DFT results

Compound, System, Theory, Remark, Length of the breaking Rh-O bond in the transition state [angstrom], "abs(ν_imag) at the TS, rigid slab [cm^-1]", q_Bader(ads) at the TS [e], ZPE(TS) − ZPE(reactant state) [eV]
Rh(acac)3* → Rh(acac)2* + acac* on H-precovered Rh(111) (5.1 H/nm²), "1.57 nm² cell, acac: acetylacetonate", rev-vdW-DF2, DFT didn't follow the whole path, 2.41, 141, -0.81, -0.07